trigonal silica (No. 152), low-quartz structure, uniaxial strain ⊥ (0001), laterally clamped by DFT-r2SCAN (remark: not checked against measurements; another distortion may set in much earlier) => ideal strength normalized by the longitudinal modulus 0.584